When substitutional Fe on the Ni site (FeNi) in B2 AlNi is calculated with DFT-PBEsol (remark: not checked against measurements), the isotropic principal value of the elastic dipole (positive if it expands the crystal) is -0.7 eV.
When Al in an interstitial position (Alᵢ) in zinc-blende GaAs (No. 216) (ground-state configuration along the migration path) is calculated with hybrid DFT (HSE06) (remark: the same calculation in r2SCAN missed its lab check), the isotropic principal value of the elastic dipole (positive if it expands the crystal) (charge +3, Fermi level at the valence band top) is 11.6 eV.
When a vacancy of C in 3C-SiC (F-43m) (in its lowest form at each charge) is calculated with hybrid DFT (HSE06) (remark: not checked against measurements), the isotropic principal value of the elastic dipole (positive if it expands the crystal) (charge +2, Fermi level at the valence band top) is -0.8 eV.
We ran DD-r2SCAN on substitutional Mn on the Ga site (MnGa) in 3C-GaP (ground-state configuration in each charge state) (remark: not checked against measurements) and found that its isotropic principal value of the elastic dipole (positive if it expands the crystal) (charge -1, Fermi level at the valence band top) is 2.2 eV.
We ran DFT (r2SCAN) on Sb on Ti's site in rock-salt TiN (Fm-3m) (remark: not checked against measurements) and found that its isotropic principal value of the elastic dipole (positive if it expands the crystal) is 15.0 eV.
When interstitial F in cubic BAs (F-43m) (in the lowest form on its migration path) is calculated with hybrid DFT (HSE06) (remark: a rival form or path lies close; not checked against measurements), the isotropic principal value of the elastic dipole (positive if it expands the crystal) (charge -1, Fermi level at the valence band top) is 9.4 eV.
We ran DFT (r2SCAN) on a missing F atom (VF) in CaF₂ (No. 225) (ground-state configuration in each charge state) (remark: not checked against measurements) and found that its isotropic principal value of the elastic dipole (positive if it expands the crystal) (charge +1, Fermi level at the valence band top) is 0.3 eV.
We ran DFT-PBEsol on interstitial Al in diamond cubic Si (Fd-3m) (in the lowest form on its migration path) (remark: a rival form or path lies close; the same calculation in r2SCAN missed its lab check) and found that its isotropic principal value of the elastic dipole (positive if it expands the crystal) (charge +1, Fermi level at the valence band top) is 6.8 eV.
When substitutional Ag on the Ni site (AgNi) in CaF2-type NiSi₂ is calculated with RPBE (remark: not checked against measurements), the isotropic principal value of the elastic dipole (positive if it expands the crystal) is 13.6 eV.
We ran DFT-PBEsol on P on Si's site in fluorite-type CoSi2 (Fm-3m) (remark: not checked against measurements) and found that its isotropic principal value of the elastic dipole (positive if it expands the crystal) is -1.4 eV.
When substitutional Cr on the Si site (CrSi) in zinc-blende Si₀.₅Ge₀.₅ (ordered alloy, lowest-energy configuration for each charge state) is calculated with hybrid DFT (HSE06) (remark: not checked against measurements), the isotropic principal value of the elastic dipole (positive if it expands the crystal) (charge 0) is 3.0 eV.
When Mg at a substitutional site (MgIr) in fcc Ir (No. 225) is calculated with DFT (r2SCAN) (remark: the same calculation in PBEsol missed its lab check), the isotropic principal value of the elastic dipole (positive if it expands the crystal) is 1.5 eV.